Calculations on a stack of α-In2Se3-type In2S3 (fourfold side down), α-In2Se3-type In2S3 (fourfold side down) and α-In2Se3-type In2S3 (fourfold side up) (bottom to top) in AbBcA BaAcB AcBbA stacking (stacking listed bottom to top, anions in uppercase) with optB86b-vdW (remark: not checked against measurements; rough, as the gap is nearly or fully closed; this method probably binds layers somewhat too strongly) yield an interlayer binding energy (per interface) of 19.93 meV/Å².
With r²SCAN+rVV10, we obtain for the ZrSSe/ZrS2 heterobilayer (ZrSSe on top, ordered Se-Zr-S from the bottom) under interlayer sliding from AbC AbC to AbC BcA stacking (stacking listed bottom to top, anions in uppercase, layers strained to a common in-plane lattice constant) (remark: not checked against measurements) an interlayer binding energy (in AbC AbC stacking) of 17.32 meV/Å², a sliding barrier (out of AbC AbC stacking) of 27.35 meV per unit cell, a sliding barrier per area (out of AbC AbC stacking) of 2.301 meV/Å², a sliding barrier (out of AbC BcA stacking) of 4.01 meV per unit cell and a peak interlayer shear stress (out of AbC AbC stacking) of 440 MPa.
Calculations on a bilayer of BiTeCl (Te-Bi-Cl from the bottom) sliding from AbC AcB to AbC BaC stacking (stacking listed bottom to top, anions in uppercase) with LDA (remark: not checked against measurements; the LDA lacks long-range dispersion) yield an interlayer binding energy (in AbC BaC stacking) of 9.87 meV/Å².
With r²SCAN+rVV10, we obtain for parallel bilayer MgCl2, AbC AbC → AbC BcA sliding (stacking listed bottom to top, anions in uppercase) (remark: not checked against measurements) an interlayer binding energy (in AbC BcA stacking) of 10.95 meV/Å², a sliding barrier (out of AbC BcA stacking) of 9.81 meV per unit cell, a sliding barrier per area (out of AbC BcA stacking) of 0.868 meV/Å², a sliding barrier (out of AbC AbC stacking) of 9.54 meV per unit cell and a peak interlayer shear stress (out of AbC BcA stacking) of 208 MPa.
With rev-vdW-DF2, we obtain for a 4-layer stack of BN in Ab Bc Ab Bc stacking (stacking listed bottom to top, anions in uppercase) (remark: not checked against measurements; this method probably binds layers somewhat too strongly) an interlayer binding energy (per interface) of 21.15 meV/Å².
Calculations on a 6-layer stack of MoS2 in AbA BcB CaC AbA CaC AbA stacking (stacking listed bottom to top, anions in uppercase) with optB86b-vdW (remark: not checked against measurements; this method probably binds layers somewhat too strongly) yield an interlayer binding energy (per interface) of 25.23 meV/Å².
With LDA, we obtain for a 4-layer stack of GaSe in AbbA CaaC AccA CbbC stacking (sites lettered from the bottom, anions in capitals) (remark: not checked against measurements; the LDA lacks long-range dispersion) an interlayer binding energy (per interface) of 8.85 meV/Å².
Calculations on a 3-layer stack of H-MoTe2 in AbA CaC AcA stacking (stacking listed bottom to top, anions in uppercase) with optB86b-vdW (remark: not checked against measurements; sensitive to the choice of valence shells) yield an interlayer binding energy (per interface) of 25.45 meV/Å².
With optB86b-vdW, we obtain for a bilayer of GaSe-type GaInS2 (S-Ga-In-S from the bottom) on GaSe sliding from AbbA BccB to AbbA CaaC stacking (stacking listed bottom to top, anions in uppercase, layers strained to a common in-plane lattice constant) (remark: not checked against measurements; sensitive to the choice of valence shells) an interlayer binding energy (in AbbA BccB stacking) of 18.83 meV/Å², a sliding barrier (out of AbbA BccB stacking) of 16.60 meV per unit cell, a sliding barrier per area (out of AbbA BccB stacking) of 1.364 meV/Å², a sliding barrier (out of AbbA CaaC stacking) of 14.90 meV per unit cell and a peak interlayer shear stress (out of AbbA BccB stacking) of 313 MPa.
Calculations on a parallel bilayer of CdI2-type ZnBr2 on SnS2 sliding from AbC AbC to AbC BcA stacking (sites lettered from the bottom, anions in capitals, strained to a common lattice) with LDA (remark: not checked against measurements; the LDA lacks long-range dispersion) yield an interlayer binding energy (in AbC AbC stacking) of 8.75 meV/Å².
With LDA, we obtain for a bilayer of H-WSTe (S-W-Te from the bottom) sliding from AbA BcB to AbA CaC stacking (stacking listed bottom to top, anions in uppercase) (remark: not checked against measurements; rough, as the gap is nearly or fully closed; the LDA lacks long-range dispersion) an interlayer binding energy (in AbA BcB stacking) of 14.93 meV/Å².
Calculations on a 180°-twisted heterobilayer of CdCl2 atop HfSe2 sliding from the stacking sequence AbC AcB to AbC BaC (stacking listed bottom to top, anions in uppercase, layers strained to a common in-plane lattice constant) with LDA (remark: not checked against measurements; the LDA lacks long-range dispersion) yield an interlayer binding energy (in AbC AcB stacking) of 8.89 meV/Å².
Calculations on a bilayer of PtSSe (S-Pt-Se from the bottom) on SnS2 sliding from AbC AcB to AbC BaC stacking (sites lettered from the bottom, anions in capitals, strained to a common lattice) with optB86b-vdW (remark: not checked against measurements; sensitive to the choice of valence shells) yield an interlayer binding energy (in AbC BaC stacking) of 21.59 meV/Å², a sliding barrier (out of AbC BaC stacking) of 21.77 meV per unit cell, a sliding barrier per area (out of AbC BaC stacking) of 1.891 meV/Å², a sliding barrier (out of AbC AcB stacking) of 16.70 meV per unit cell and a peak interlayer shear stress (out of AbC BaC stacking) of 469 MPa.
With rev-vdW-DF2, we obtain for an antiparallel bilayer of CdI2-type ZnI2 sliding from AbC AcB to AbC BaC stacking (sites lettered from the bottom, anions in capitals) (remark: not checked against measurements; sensitive to the choice of valence shells) an interlayer binding energy of 14.03 meV/Å², a sliding barrier of 15.51 meV per unit cell, a sliding barrier per area of 1.097 meV/Å² and a peak interlayer shear stress of 238 MPa.
Calculations on a 3-layer stack of α-In2Se3-type Ga2Se3 (fourfold side down) in AbBcA BaAcB AbBcA stacking (stacking listed bottom to top, anions in uppercase) with rev-vdW-DF2 (remark: not checked against measurements; rough, as the gap is nearly or fully closed; sensitive to the choice of valence shells) yield an interlayer binding energy (per interface) of 17.42 meV/Å².
Calculations on single-layer MoS2 stacked on polar single-layer Al2Se3 with the α-In2Se3 structure ((2×2)/(√3×√3)R30° supercell, polar layer strained to match, polarization pointing toward MoS2 on its tetrahedral side) with rev-vdW-DF2 (remark: not checked against measurements; sensitive to the choice of valence shells) yield an interlayer binding energy of 16.48 meV/Å² and an interlayer spacing between the facing atomic planes of 3.400 Å.
Calculations on bilayer WSSe along the AbA BcB → AbA CaC sliding path (bottom layer S-W-Se, top layer Se-W-S, read upward) (biaxial strain ε = -2%, site order: bottom to top, uppercase = anion) with rev-vdW-DF2 (remark: not checked against measurements; sensitive to the choice of valence shells) yield an interlayer binding energy of 22.63 meV/Å², a sliding barrier of 13.13 meV per unit cell, a sliding barrier per area of 1.510 meV/Å² and a peak interlayer shear stress of 416 MPa.
Calculations on monolayer SnS2 on a polar monolayer of α-In2Se3-type Al2Se3 (1×1 on 1×1 cells, the polar layer strained to fit, the polar layer's dipole away from SnS2, which lies on its sixfold side) with rev-vdW-DF2 (remark: not checked against measurements; sensitive to the choice of valence shells) yield an interlayer binding energy of 17.62 meV/Å² and an interlayer spacing between the facing atomic planes of 3.060 Å.
With r²SCAN+rVV10, we obtain for the van der Waals bilayer of monolayer GaSe-type AlSe on polar monolayer α-In2Se3-type Ga2Se3 (1×1 over 1×1 cells, polar monolayer strained to match, polarization oriented toward GaSe-type AlSe on the side with the fourfold-coordinated metal) (remark: not checked against measurements) an interlayer binding energy of 14.96 meV/Å², an interlayer spacing between the facing atomic planes of 3.350 Å, an electrostatic potential step (vacuum above minus below) of 1.327 V and an electron transfer from the polar layer to GaSe-type AlSe of -0.67 ×10¹² cm⁻².
With rev-vdW-DF2, we obtain for single-layer MoS2 stacked on polar single-layer Ga2S3 with the α-In2Se3 structure ((2×2)/(√3×√3)R30° supercell, polar layer strained to match, polarization pointing toward MoS2 on its tetrahedral side) (remark: not checked against measurements; this method probably binds layers somewhat too strongly) an interlayer binding energy of 15.27 meV/Å².
With optB86b-vdW, we obtain for a bilayer of GaSe-type Ga2SSe (Se-Ga-Ga-S from the bottom) on GaSe sliding from AbbA BccB to AbbA CaaC stacking (sites lettered from the bottom, anions in capitals, strained to a common lattice) (remark: not checked against measurements; sensitive to the choice of valence shells) an interlayer binding energy (in AbbA CaaC stacking) of 18.84 meV/Å², a sliding barrier (out of AbbA CaaC stacking) of 13.99 meV per unit cell, a sliding barrier per area (out of AbbA CaaC stacking) of 1.163 meV/Å², a sliding barrier (out of AbbA BccB stacking) of 13.60 meV per unit cell and a peak interlayer shear stress (out of AbbA CaaC stacking) of 271 MPa.
Calculations on monolayer SnSe2 on a polar monolayer of CuBiP2Se6 (√3×√3 on 1×1 cells, rotated by 30°, the polar layer strained to fit, the polar layer's dipole towards SnSe2, which lies on its side with the Cu) with r²SCAN+rVV10 (remark: not checked against measurements) yield an interlayer binding energy of 16.51 meV/Å², an interlayer spacing between the facing atomic planes of 3.170 Å, an electrostatic potential step (vacuum above minus below) of 0.141 V and an electron transfer from the polar layer to SnSe2 of 4.39 ×10¹² cm⁻².